Simulation summary

| compound | symmetry | system | functional | remark | surface energy [J/m2] | observed |
|---|---|---|---|---|---|---|
| RbLuSe₂(112̄0) surface | R3̄m | slab thickness = 8.3 Å | PBE | - | 0.44 | - |
| Hf₂TiCN₂(010) surface | Imm2 | slab thickness = 6.8 Å | PBE | - | 1.45 | - |
| Al₄AsSb₃(010) surface | Cm | slab thickness = 10.7 Å | TPSS | doubtful: it includes the strain energy of another functional's geometry | 0.56 | - |
| CuSnP₂(110) surface | I4̄2d | slab thickness = 7.9 Å | PET-OMAD-S (machine-learned potential) | - | 0.80 | - |
| bcc Fe | Im-3m | (001) surface, 9.9 Å film | MEAM (force field) | - | 2.51 | Fe (Im-3m): mean surface energy = 2.1 J/m² (generally measured just below the melting point) |
| gray antimony (Sb) | - | (0001) surface, slab thickness = 14.7 Å | LDA | doubtful: it includes the strain energy of another functional's geometry | 0.34 | - |
| WGeSi | C2/m | (001) surface, 18.1 Å film | PBEsol | - | 1.58 | - |
| double perovskite LiBa₂ReO₆(110) surface | Fm3̄m | slab thickness = 11.4 Å | PBEsol | - | 0.64 | - |
| AgAl(112̄0) surface | P6̄m2 | slab thickness = 7.3 Å | EAM (force field) | - | 1.12 | - |
| TiMoSi₄(110) surface | F222 | slab thickness = 6.1 Å | PBEsol | doubtful: it includes the strain energy of another functional's geometry | 2.69 | - |
| In₂GaP₂As(010) surface | Imm2 | slab thickness = 6.1 Å | LDA | - | 0.87 | - |
| BaFeCoAs2 | I-4m2 | (100) surface, 3.9 Å film | PBE | doubtful | 1.07 | - |